DFT results

r2SCAN+rVV10 predicts that RbAgZrSeS2 (P21/m) (at 300 K) has a v_median of heat carriers along the axis of largest κ of 1.7 km s⁻¹ and a median heat-carrier lifetime in the most thermally conductive direction of 7.3 ps. r²SCAN predicts that GaAlO3 (Pna21, orthorhombic) has a one-dimensional rms displacement of Ga atoms at 298 K of 0.063 Å, a one-dimensional rms displacement of Al atoms at 298 K of 0.060 Å and a one-dimensional rms displacement of O atoms at 298 K of 0.069 Å. r2SCAN+U predicts that ZnNi2F6 (P42/mnm, tetragonal) (at 300 K) has a lattice component of thermal conductivity (κl) of 11 W m-1 K-1, a lattice contribution to thermal conductivity in the isotopically pure limit of 11 W m-1 K-1, a κph with boundary scattering for 100 nm grains of 7.9 W m-1 K-1, a lattice contribution to the thermal diffusivity of 3.5 mm²/s, an isochoric heat capacity per unit volume of 3.11 MJ/(m³ K) and a heat-capacity-weighted anharmonic phonon linewidth as a percentage of frequency of 1.8. r²SCAN predicts that CaIn2F8 (C2/m, monoclinic) (at 300 K) has a 50% quantile of the κL-weighted phonon frequency distribution of 49 1/cm and a 90% quantile of the κL-weighted phonon frequency distribution of 196 1/cm.